Simulation summary

We ran HSE on intermetallic CsSrBi in P4/nmm (at 3 GPa) and found that its calculated smallest valence-to-conduction band gap at the same k-point is 1.724 eV, its shear modulus (VRH average) is 5.99 GPa, its VRH Young's modulus is 16.69 GPa, its elastic stiffness constant C11 is 39.22 GPa, its elastic stiffness constant C12 is 16.16 GPa and its elastic stiffness constant C13 is 20.67 GPa.
We ran LC-ωPBE on Sr3AsClBr2 in P4/mmm (+1% biaxial strain in the (001) plane) and found that its calculated smallest valence-to-conduction band gap at the same k-point is 7.120 eV.
When TaNa2CsSe3O in Cm is calculated with AM05, the calculated smallest valence-to-conduction band gap at the same k-point is 2.532 eV.
When Ga2In3P4As in I-4m2 (at 6 GPa) is calculated with HSE, the calculated smallest valence-to-conduction band gap at the same k-point is 1.870 eV.
When W2S3Se in R3m (-3.6% biaxial strain in the (0001) plane) is calculated with GFN1-xTB (tight binding), the calculated smallest valence-to-conduction band gap at the same k-point is 2.256 eV.
We ran HSE03 on CClN in Imm2 and found that its calculated smallest valence-to-conduction band gap at the same k-point is 6.997 eV and its m_h* (harmonic average over directions) is 1.676 mₑ.
When LuNbO4 (lutetium niobate) in I4_1/a (on the lattice of LuBiO4) is calculated with optB86b-vdW, the calculated smallest valence-to-conduction band gap at the same k-point is 3.878 eV.
When lithium cadmium indium selenide (LiCdInSe3) in Cm (+3% biaxial strain in the (010) plane) is calculated with TASK, the calculated smallest valence-to-conduction band gap at the same k-point is 2.271 eV.
When In3GaAl2As5P in Cm is calculated with r²SCAN, the calculated smallest valence-to-conduction band gap at the same k-point is 1.044 eV.
We ran HSE on RbLiMoO4 (rubidium lithium molybdate) in P31c (-0.5% biaxial strain in the (0001) plane) and found that its calculated smallest valence-to-conduction band gap at the same k-point is 6.280 eV, its E_strain is 0.262 meV per atom and its average of the two in-plane principal stresses (tension taken as positive) is -0.233 GPa.
We ran EV93 on ZnSnSi2O6 in R-3 and found that its calculated smallest valence-to-conduction band gap at the same k-point is 2.698 eV.
We ran HISS+SOC on Ba2YLuAu2Te6 in C2/m and found that its calculated smallest valence-to-conduction band gap at the same k-point is 1.413 eV and its m_h* (harmonic average over directions) is 0.250 mₑ.
When C7H5P in Pc (+1% uniaxial strain along [010]) is calculated with r²SCAN0 (remark: doubtful: the cell may not be fully relaxed), the calculated smallest valence-to-conduction band gap at the same k-point is 5.051 eV.
We ran M06-SX on GaIn3TeSe2S in P2/m (+1.5% shear strain between [100] and [010]) and found that its calculated smallest valence-to-conduction band gap at the same k-point is 1.331 eV.
We ran r²SCAN-L on KNa3I4 in Cmmm and found that its calculated smallest valence-to-conduction band gap at the same k-point is 4.159 eV.
We ran r²SCAN on SnZn2GeN4 in Pmn2_1 and found that its calculated smallest valence-to-conduction band gap at the same k-point is 1.030 eV.
We ran evGW0@PBEsol on Cu4La4O4SSe3 in P4mm (+1.6% uniaxial strain along [110]) and found that its calculated smallest valence-to-conduction band gap at the same k-point is 2.680 eV.
We ran GW (G0W0 from r²SCAN) on C5H5ClIN in P2_1/m (-2.25% uniaxial strain along [001]) and found that its calculated smallest valence-to-conduction band gap at the same k-point is 4.696 eV.
When YSeH in P-6m2 is calculated with GW (G0W0 from r²SCAN), the calculated smallest valence-to-conduction band gap at the same k-point is 3.191 eV and the median optical excitation energy is 6.435 eV.
We ran r²SCAN on AlInSbAs in R3m (remark: doubtful: the gap is so narrow that the bands may be crossed or inverted) and found that its calculated smallest valence-to-conduction band gap at the same k-point is 0.103 eV.
We ran ωB97X on Kr (krypton) in P6_3/mmc (-1% uniaxial strain along [1-100]) and found that its calculated smallest valence-to-conduction band gap at the same k-point is 12.92 eV. Experimentally, unstrained Kr (solid, Fm-3m) has a band gap of 11.7 eV (20 K, optical absorption).
We ran B1WC on AgBC4N4 (silver tetracyanoborate) in P-43m and found that its calculated smallest valence-to-conduction band gap at the same k-point is 5.920 eV.
We ran HSEsol on yttrium scandium aluminum nitride (YSc2Al2N5) in R3m and found that its calculated smallest valence-to-conduction band gap at the same k-point is 2.317 eV.
We ran HSE on calcium aluminum nitride (Ca3AlN3) in Cmcm (on the lattice of Ca3MnN3) and found that its calculated smallest valence-to-conduction band gap at the same k-point is 1.444 eV.
When barium nickel chloride (BaNiCl6) in R-3m is calculated with HSE, the calculated smallest valence-to-conduction band gap at the same k-point is 1.139 eV.
When C2H2N6O4 in P21/c is calculated with r²SCAN+D4, the calculated smallest valence-to-conduction band gap at the same k-point is 3.480 eV.
We ran evGW0@PBEsol on lithium tin lead oxide (Li8SnPbO8) in Amm2 (on the lattice of Li8SnGeO8) and found that its calculated smallest valence-to-conduction band gap at the same k-point is 4.274 eV.
When lithium lutetium arsenide (Li3LuAs2) in P-3m1 is calculated with HSE12, the calculated smallest valence-to-conduction band gap at the same k-point is 2.214 eV and the m_h* (harmonic average over directions) is 0.259 mₑ.
When Al2NP in R3m (at 8 GPa) is calculated with HSE, the calculated smallest valence-to-conduction band gap at the same k-point is 0.333 eV.
We ran MN15 on silver sodium indium sulfide (AgNaIn2S4) in I-42m and found that its calculated smallest valence-to-conduction band gap at the same k-point is 3.360 eV.
When C3H12GaN in R3m (at 2 GPa) is calculated with DD-r²SCANH, the calculated smallest valence-to-conduction band gap at the same k-point is 8.936 eV.
We ran r²SCAN+rVV10 on C10H16N2O3Te4 in C2/c and found that its calculated smallest valence-to-conduction band gap at the same k-point is 1.992 eV.